First-principles data

At the rev-vdW-DF2 level, WMo2S4Se2 (space group P-6m2, hexagonal) shows a formation energy of -0.86 eV per atom.

At the GGA-PBEsol level, Lu3MoO (space group R-3c) shows a formation energy of -1.02 eV per atom.

At the r²SCAN+rVV10 level, Tl2Te5 (space group C2/m) (remark: doubtful: it includes the strain energy of another functional's geometry) shows a formation energy of -0.15 eV per atom.

At the PET-OMAD-S (machine-learned potential) level, PdTaNbTe6 (space group Cm, monoclinic) (remark: doubtful: it includes the strain energy of another functional's geometry) shows a formation energy of -0.38 eV per atom.

At the AM05 level, VW3C2N2 (space group P3m1, trigonal) (remark: doubtful: it includes the strain energy of another functional's geometry) shows a formation energy of -0.49 eV per atom.

According to PET-OMat-S (machine-learned potential), Sc5PtAu4 (space group P4/mmm) has a formation energy of -0.89 eV per atom.

According to r²SCAN, Zn2Pb3S3Se2 (space group R-3m, rhombohedral) has a formation energy of -0.59 eV per atom.

At the HSE level, Sn2ZnS3 (space group I4/mmm, tetragonal) (remark: doubtful: it includes the strain energy of another functional's geometry) shows a formation energy of -0.43 eV per atom.

At the vdW-DF level, CoAuSn2 (space group P-3m1) shows a formation energy of 0.06 eV per atom.

According to LDA, Ca4SeTe3 (space group Cmmm) has a formation energy of -1.86 eV per atom.

According to PET-OMat-S (machine-learned potential), ZrPdAuPb (space group F-43m, cubic) has a formation energy of -0.35 eV per atom.

At the MACE-MPA-0+D3(BJ) (machine-learned potential) level, Li4H16Sb3PC4O12 (space group P1) shows a formation energy of -1.08 eV per atom.

According to AM05, VMoPd8 (space group P4/m, tetragonal) (remark: doubtful: it includes the strain energy of another functional's geometry) has a formation energy of -0.17 eV per atom.

According to r²SCAN+rVV10, Ru4Rh2NiAl7 (space group C2/m, monoclinic) (remark: doubtful: it includes the strain energy of another functional's geometry) has a formation energy of -0.89 eV per atom.

At the HSE level, Zr6GaSi (space group P-6m2) (remark: doubtful: it includes the strain energy of another functional's geometry) shows a formation energy of -0.35 eV per atom.

At the r²SCAN level, KCuSe (space group P63/mmc, hexagonal) shows a formation energy of -0.81 eV per atom.

At the HSE level, Ba4P2S (space group Fd-3m, cubic) shows a formation energy of -1.42 eV per atom.

At the HSE level, Mn4PAs3 (space group Pm, monoclinic) (remark: doubtful: it includes the strain energy of another functional's geometry) shows a formation energy of 0.05 eV per atom.

According to MACE-MPA-0 (machine-learned potential), SrYMg4Pd2 (space group Amm2) has a formation energy of -0.48 eV per atom.

According to HSE, MnPb2 (space group I4/mcm, tetragonal) (remark: not the ground state; doubtful: it includes the strain energy of another functional's geometry) has a formation energy of 0.15 eV per atom.

At the HSE level, HfTa2Se4 (space group C2/m) (remark: doubtful: it includes the strain energy of another functional's geometry) shows a formation energy of -1.01 eV per atom.

According to BEEF-vdW, TaZnGa2 (space group P4/mmm, tetragonal) has a formation energy of -0.03 eV per atom.

At the rVV10 level, W2ZrS5Te (space group P3m1) shows a formation energy of -0.87 eV per atom.

At the SevenNet-l3i5 (machine-learned potential) level, ScTiNi4Al2 (space group P-6m2, hexagonal) shows a formation energy of -0.62 eV per atom.